Computed values

We ran r²SCAN on Sr2CuGa3 (space group #69) and found that its energy of formation is -0.43 eV per atom. We ran r²SCAN on TaMnPd6 (space group #123) and found that its energy of formation is -0.43 eV per atom. When ScZr3N4 (space group #221) is calculated with Meep, on r2SCAN, the wire-grid extinction ratio at 365 nm is 3.8 dB and the wire-grid transmittance at 365 nm is 75 %. We ran r²SCAN on VNi5Cu2 (space group I4/mmm) and found that its ratio of the second-greatest to the greatest of the three principal plasma energies is 0.79, its share of sunlight that a flat surface absorbs is 31 %, its transmittance of daylight through a film 200 nm thick is 0.00 %, its plasmonic quality −ε1/ε2 at 555 nm is 0.49, its reflectance at 555 nm is 69 % and its contrast of the reflectance between polarisations at 555 nm is 0 points. When BaCd2O3 (space group #44) is calculated with r2SCANh, the volume is 15.9 Å³ per atom. We ran r2SCAN+rVV10 on the (0001) face of CaCdSeS (space group #156) and found that its surface energy is 0.47 J/m². When beta-chromium(III) phosphate (space group #63) is calculated with Boltzmann equation in r2SCAN+U (remark: without scattering by spins), the ratio of the best direction's lattice thermal conductivity to the worst's at 300 K by the Boltzmann equation in r2SCAN+U is 1.38, the lattice thermal conductivity in its worst direction at 300 K by the Boltzmann equation in r2SCAN+U is 29.51 W/(m K), the mean lattice thermal conductivity at 300 K by the Boltzmann equation in r2SCAN+U is 33.37 W/(m K) and the mean lattice thermal conductivity in r2SCAN+U at 300 K in grains of 50 nm is 13.8 W/(m K). We ran HSE on Sr2Cu2ZnO2S2 (space group #139) and found that its net moment is 0.00 μB per atom. We ran HSE on MgZnSe2 (space group #115) and found that its calculated least direct gap is 2.95 eV. When stannite-type CuZn2GaSe4 is calculated with r²SCAN, the shear modulus is 31 GPa and the Young's modulus is 81 GPa. When GdZnAsO (space group P4/nmm) is calculated with HSE, the calculated band gap is 1.78 eV. Experimentally, Tl2S (anti-CdI2 type) has a formation enthalpy of -97 kJ/mol. When thallium(I) sulfide (Tl2S) (space group #157) is calculated with vdW-DF-cx, the energy of formation is -0.33 eV per atom. When cristobalite-type boron phosphate is calculated with r²SCAN, the calculated band gap is 8.26 eV. When RhV2Se4 (space group #12) is calculated with r²SCAN, the net moment is 0.00 μB per atom. We ran r²SCAN on CsNb4O6 (space group P4/mmm) and found that its ratio of the second-greatest to the greatest of the three principal plasma energies is 0.97, its share of sunlight that a flat surface absorbs is 59 %, its transmittance of daylight through a film 10 nm thick is 38 %, its plasmonic quality −ε1/ε2 at 633 nm is 0.00, its reflectance at 633 nm is 42 % and its contrast of the reflectance between polarisations at 633 nm is 6 points. In the lab, Ti (P63/mmc) shows a mean surface energy of 1.7 J/m². We ran r²SCAN on the (11-22) face of hexagonal close-packed titanium and found that its surface energy is 2.27 J/m².